Simulation summary

compound  theory  remark  ΔE‡ for downward passage through the sheet, relative to the landing site on the upper face [eV]  penetration barrier from below, relative to the landing site [eV]
one Ag atom on a substrate-free 1T-ZrS2 single layer with an isolated S vacancy in the upper atomic plane of S  RPBE on r2SCAN+rVV10 geometries  not checked against measurements  2.97  1.87